We ran band alignment (HSE06, as a correction to r²SCAN+rVV10) on the (110) surface plane of silver cadmium gallium telluride AgCdGaTe3 in I-42d (against: TiO2) and found that its HSE06 conduction band offset at the most stable surface relative to rutile TiO2 is 0.81 eV, its VBO relative to rutile TiO2 (HSE06, positive for a VBM below that of the rutile) is -2.87 eV and its lowest energy barrier for charge injection from rutile-phase TiO2 with the HSE06 hybrid functional is -2.87 eV.
When the (311) surface of PbTi2O6 in Pbcn (against: TiO2) is calculated with band alignment (HSE06, as a correction to r²SCAN+rVV10) (remark: about 0.6 eV more on a face of like energy), the HSE06 conduction band offset at the most stable surface relative to rutile TiO2 is -0.26 eV.
We ran band alignment (HSE06, as a correction to r²SCAN+rVV10) on Pb4S4SnTe(0001) in R3m (remark: about 0.3 eV more on a face of like energy) and found that its HSE06 conduction band offset at the most stable surface relative to rutile TiO2 is 1.07 eV.
When the (100) surface of Sr4Ta6O19 in I23 is calculated with band alignment (HSE06, as a correction to r²SCAN+rVV10) (remark: about 0.6 eV more on a face of like energy), the HSE06 conduction band offset at the most stable surface relative to rutile TiO2 is 0.74 eV.
We ran band alignment (HSE06, as a correction to r²SCAN+rVV10) on the (110) surface of MgGa2SiN4 in Pmn21 (against: TiO2) (remark: about 0.8 eV less on a face of like energy) and found that its HSE06 conduction band offset at the most stable surface relative to rutile TiO2 is 3.62 eV.